{"compound": "Sc2Zn (100) surface", "space_group": "I4/mmm, No. 139", "system": "4.9 Å thick film", "method": "DFT (LDA)", "density of states within about 0.2 eV of the Fermi energy [states/eV per atom]": 1.533}